Computed values

With r²SCAN, we obtain for NaLiPd2F6 (space group R3) an electron effective mass of 4.80 m_e.
Calculations on Ba3Np2PuO9 (space group C2/m) with r²SCAN yield a volume of 17 Å³/atom.